First-principles data

| Crystal | Space group | System | Functional | Remark | Result |
|---|---|---|---|---|---|
| tetragonal moly disilicide | I4/mmm | suspended (110)-oriented film, 0.68 nm in thickness,, thickness: 3 atomic layers, adsorbate: Cl (ordered, top side only), coverage: 5.6 atoms/nm² | PBEsol on rescaled r²SCAN geometries | this method missed its lab check on elements' work functions | work function Φ averaged over both faces 5.18 eV |
| cubic cobalt monoaluminide | Pm-3m | suspended (110)-oriented film, 0.4 nm in thickness,, 2 monolayers | DFT (PBEsol) | this method missed its lab check on elements' work functions | electron work function 4.73 eV |
| adlayer of cod molecules on the (111) surface of platinum | - | 1.69 nm² cell, cod: 1,5-cyclooctadiene | rev-vdW-DF2 | a forced packing, past saturation | work function Φ at 3.5 nm⁻² 4.33 eV; layer-averaged Bader charge of the adsorbates at a surface density of 3.5 nm⁻² -0.01 e; work function Φ at 4.1 nm⁻² 4.19 eV; layer-averaged Bader charge of the adsorbates at a surface density of 4.1 nm⁻² -0.02 e |
| an adlayer of CO on Si-terminated TaSi2(10-12) | - | 1.53 nm² cell | rev-vdW-DF2 | lies above a mixture of thinner and denser layers in rev-vdW-DF2 | work function Φ at 7.9 nm⁻² 5.96 eV; layer-averaged Bader charge of the adsorbates at a surface density of 7.9 nm⁻² -0.55 e |
| an adlayer of atomic P on Rh(211) | - | 1.07 nm² cell | rev-vdW-DF2 | the surface itself rearranges; at best metastable in rev-vdW-DF2; may be far too high, as forms that rebuild the surface were set aside | work function Φ at 20.6 nm⁻² 4.58 eV; layer-averaged Bader charge of the adsorbates at a surface density of 20.6 nm⁻² 0.06 e |
| adsorbate-free W(110) | - | 0.85 nm² surface cell | RPBE//r²SCAN+rVV10 | - | E_vac − E_F 4.64 eV |
| AlCl adlayer on the Al-terminated Al3Ti(110) surface | - | surface cell area 1.4 nm² | rev-vdW-DF2 | at best metastable in rev-vdW-DF2; lies above a mixture of thinner and denser layers in rev-vdW-DF2 | work function Φ at 4.3 nm⁻² 5.13 eV; layer-averaged Bader charge of the adsorbates at a surface density of 4.3 nm⁻² -0.26 e |
| pseudomorphic Pt on a WS2 monolayer | - | overlayer coverage Θ = 1 monolayer | r²SCAN+rVV10 | - | work function, φ 5.12 eV; minimum interatomic distance between the first monolayer and substrate S 2.22 angstrom; first-layer Bader charge per atom -0.03 e; layer-resolved Hirshfeld spin moment per atom of the top layer, absolute value 0.63 μ_B; surface-layer d-band centre with respect to the Fermi level -2.07 eV |